{"formula": "HfO2", "sg": "Pca21", "case": "Al on Hf's site next to Al on Hf's site, charge -1, spin 1/2, about C1 symmetry, nucleus: O with 1 Al at 1.87 Å and 2 Hf at 2.15 to 2.26 Å, 2.85 Å from the atom with the most spin", "xc": "DD-PBE0 on HSE06 geometries", "remark": "this charge is never the stable one; the electron may be partly the host's own", "isotropic part of the ¹⁷O hyperfine tensor [MHz]": -5.91, "electron–nuclear dipolar coupling constant T for ¹⁷O (A∥ = A_iso + 2T) [MHz]": -5.70, "¹⁷O NQCC [MHz]": 2.68, "Voronoi spin population of the atom [electrons]": 0.032}
{"formula": "α-aluminum oxide", "case": "carbon–magnesium complex (C_Al–Mg_Al), charge +1, spin 1/2, about C1 symmetry, nucleus: O with 4 Al at 1.84 to 1.98 Å, 2.61 Å from the atom with the most spin", "xc": "HSE06 hybrid DFT", "isotropic part of the ¹⁷O hyperfine tensor [MHz]": -2.23, "electron–nuclear dipolar coupling constant T for ¹⁷O (A∥ = A_iso + 2T) [MHz]": -4.04, "¹⁷O NQCC [MHz]": 2.23, "nuclear quadrupole coupling asymmetry η": 0.41, "Voronoi spin population of the atom [electrons]": 0.020, "integrated p spin density inside the atomic PAW sphere [electrons]": 0.018}
{"formula": "monoclinic zirconium dioxide", "sg": "P21/c, No. 14", "case": "calcium–titanium complex (Ca_Zr–Ti_Zr), charge -1, spin 1/2, about C1 symmetry, nucleus: O with 3 Zr at 2.16 to 2.20 Å and 1 O at 2.17 Å, with the most spin", "xc": "DD-PBE0 on HSE06 geometries", "remark": "this charge is never the stable one", "isotropic part of the ¹⁷O hyperfine tensor [MHz]": -63.6, "electron–nuclear dipolar coupling constant T for ¹⁷O (A∥ = A_iso + 2T) [MHz]": -92.1, "¹⁷O NQCC [MHz]": -8.83, "Voronoi spin population of the atom [electrons]": 0.574}
{"formula": "HZO", "sg": "Pc, No. 7", "case": "tungsten–hydrogen complex (W_Hf–H_i), polar orthorhombic phase, Hf and Zr in alternate (001) planes, charge 0, spin 1/2, about C1 symmetry, nucleus: O with 1 W at 2.05 Å, 1 H at 2.06 Å, 1 Hf at 2.09 Å and 1 Zr at 2.21 Å, 2.05 Å from the atom with the most spin", "xc": "DD-PBE0 on HSE06 geometries", "isotropic part of the ¹⁷O hyperfine tensor [MHz]": 2.95, "electron–nuclear dipolar coupling constant T for ¹⁷O (A∥ = A_iso + 2T) [MHz]": -6.36, "¹⁷O NQCC [MHz]": -3.31, "Voronoi spin population of the atom [electrons]": 0.044}